γ-InSe (R3m), interstitial Pd, in the growth that favours it most, with chemical potentials relative to the elements of -0.61 eV for Pd by r2SCAN+rVV10 with HSE06 band edges (remark: a lower state may be missing; not checked against measurements) => E$_{f}$(q = +1, E$_{F}$ = E$_{VBM}$) 0.71 eV, E$_{f}$(q = 0, E$_{F}$ = E$_{VBM}$) 0.87 eV, energy of defect formation with the Fermi level at the gap centre 0.87 eV
BN (F-43m), Sr on B's site, in the growth that favours it most, with chemical potentials relative to the elements of -1.38 eV for Sr and -1.6 eV for B by r2SCAN with HSE06 band edges + a polaron self-interaction correction (remark: not converged with the cell's size; not checked against measurements) => E$_{f}$(q = 0, E$_{F}$ = E$_{VBM}$) 14.93 eV
alpha-Bi$_{2}$Te$_{3}$, Ca substitutional on Bi, at the chemical-potential limit giving the lowest formation energy, Δμ(Ca) = -3.83 eV, Δμ(Bi) = -0.67 eV (elemental references) by r2SCAN+rVV10 with HSE06 band edges (remark: not checked against measurements) => E$_{f}$(q = +1, E$_{F}$ = E$_{VBM}$) 1.55 eV, E$_{f}$(q = -1, E$_{F}$ = E$_{VBM}$) 0.76 eV, energy of defect formation with the Fermi level at the gap centre 0.34 eV
ordered Hf$_{0.5}$Zr$_{0.5}$O$_{2}$ (P2$_{1}$), Rh substitutional on Hf, ordered alloy, under the most favorable growth conditions for the defect, Δμ_Rh = -0.32 eV and Δμ_Hf = -8.85 eV relative to the elemental phases by r2SCAN with HSE06 band edges (remark: not checked against measurements) => E$_{f}$(q = -4, E$_{F}$ = E$_{VBM}$) 16.12 eV, energy of defect formation with the Fermi level at the gap centre 0.81 eV
Al$_{7}$BN$_{8}$ (Cm), Ir substitutional on B, ordered compound, μ$_{i}$ set to the pure elements by hybrid DFT (HSE06) (remark: a hybrid suits this metal reservoir poorly; not checked against measurements) => E$_{f}$(q = -2, E$_{F}$ = E$_{VBM}$) 10.91 eV, E$_{f}$(q = -3, E$_{F}$ = E$_{VBM}$) 15.34 eV, E$_{f}$(q = -4, E$_{F}$ = E$_{VBM}$) 20.28 eV
ferroelectric SrBi$_{2}$Ta$_{2}$O$_{9}$, Li substitutional on Bi, at the chemical-potential limit giving the lowest formation energy, Δμ(Li) = -2.85 eV, Δμ(Bi) = -1.66 eV (elemental references) by r2SCAN with HSE06 band edges (remark: not checked against measurements) => E$_{f}$(q = +4, E$_{F}$ = E$_{VBM}$) 0.03 eV, E$_{f}$(q = +3, E$_{F}$ = E$_{VBM}$) -0.28 eV, E$_{f}$(q = +2, E$_{F}$ = E$_{VBM}$) 0.68 eV, E$_{f}$(q = +1, E$_{F}$ = E$_{VBM}$) 1.98 eV, E$_{f}$(q = -2, E$_{F}$ = E$_{VBM}$) 5.23 eV, energy of defect formation with the Fermi level at the gap centre 1.47 eV
ferroelectric LiTaO$_{3}$ (R3c), Na substitutional on Ta, at the chemical-potential limit giving the lowest formation energy, Δμ(Na) = -2.69 eV, Δμ(Ta) = -8.51 eV (elemental references) by r2SCAN with HSE06 band edges (remark: not checked against measurements) => E$_{f}$(q = 0, E$_{F}$ = E$_{VBM}$) 6.74 eV
ordered PbZr$_{0.5}$Ti$_{0.5}$O$_{3}$ (R3m), vanadium substitutional on Pb, 3a site, 9-fold coordinated by O, average neighbour distance 2.77 Å, at the chemical potentials giving the lowest formation energy, μ_V = -3.65 eV and μ_Pb = 0 eV referenced to the elements by r2SCAN with HSE06 band edges (remark: not checked against measurements) => E$_{f}$(q = +3, E$_{F}$ = E$_{VBM}$) -3.55 eV, E$_{f}$(q = +2, E$_{F}$ = E$_{VBM}$) -1.54 eV, E$_{f}$(q = +1, E$_{F}$ = E$_{VBM}$) 0.41 eV, E$_{f}$(q = 0, E$_{F}$ = E$_{VBM}$) 2.89 eV, E$_{f}$(q = -2, E$_{F}$ = E$_{VBM}$) 9.63 eV, energy of defect formation with the Fermi level at the gap centre 2.27 eV